DFT results

PrPt<sub>8</sub>P<sub>2</sub> [C2/m] by r2SCAN (remark: 4f moments left out) => total magnetic moment per atom 0.00 Bohr magnetons per atom
Mg<sub>4</sub>ZnSe<sub>5</sub> [I-4] by HSE06 => computed E<sub>gap</sub> 3.42 eV
Ag2CdSnTe4 [I-4] by HSE06 => E<sub>form</sub> -0.33 eV/atom
BiScO<sub>4</sub> [I4<sub>1</sub>md] by r2SCAN => total magnetic moment per atom 0.00 Bohr magnetons per atom
Bi<sub>5</sub>Fe<sub>2</sub>O<sub>12</sub> [C2/m] by r²SCAN+U => density 8.65 g/cm³, energy above the convex hull of competing phases 57 meV/atom, total DOS at the Fermi energy 0.27 per eV per atom
Ba5In4Bi5 [P4nc] by r²SCAN+rVV10, for the best-conducting or the mean polarisation => lowest plasmon excitation energy (polarization-averaged or polarized along the best-conducting direction) 10.14 eV
TiSn2O6 [P42/mnm], (110) surface by r2SCAN => surface energy per unit area 1.04 J m⁻²
Mn2FeCr3O8 [R-3m], temperature: 300, mass of: Mn, mass: 75.0 by Boltzmann equation in r²SCAN+U, with Mn's mass set to 75 (remark: without scattering by spins) => b-axis lattice thermal conductivity κ<sub>l</sub> at room temperature from Boltzmann transport theory in r2SCAN+U, with one element assigned a different mass 24.96 W m-1 K-1, κ<sub>L</sub> along c at room temperature (r2SCAN+U BTE, modified mass for one element) 24.23 W m-1 K-1
GaAl2Te3 [C2/m] by r²SCAN+D4 => shear modulus μ 13 GPa, modulus of elasticity in tension 31 GPa
V<sub>5</sub>Ge [P4<sub>2</sub>/mmc] by r2SCAN => E<sub>form</sub> -0.27 eV/atom
Ru<sub>2</sub>Si [Pnma] by LDA => bulk elastic modulus 300 GPa
BiInTe [Pnma], (101)-oriented surface by r2SCAN => surface energy per unit area 0.38 J m⁻²
Pt<sub>7</sub>AgSb<sub>2</sub> [I4/mmm] by r2SCAN => total magnetic moment per atom 0.00 Bohr magnetons per atom
Ba<sub>4</sub>BiSbO [I4mm] by HSE06 => computed E<sub>gap</sub> 1.12 eV
Ga<sub>4</sub>GeSb<sub>2</sub>Te [I-4] by HSE06 => computed direct band gap 0.89 eV
Ba2TiO4 [P21/c] by HSE06, of the electrons alone, at long wavelengths => Δn 0.042, index of refraction 1.862; vs expt.: refractive index 1.891 (at 589 nm, least principal value)